DFT results

When H in place of one Mo atom 1.2 Å below the Si-terminated hexagonal MoSi2(10-11) surface (H sits at the side of the vacancy, whose formation is included) is calculated with RPBE on rescaled rev-vdW-DF2 geometries (remark: the same calculation in rev-vdW-DF2 missed its lab check on pure metals; metastable, as the impurity lies lower away from the site), the substitution energy of H for Mo, H from gaseous ½ H<sub>2</sub>, Mo returned to solid Mo is 2.32 eV and the segregation energy E<sub>seg</sub> with respect to the same type of site at a depth of 4.6 Å (negative if this site is favoured) is -1.23 eV.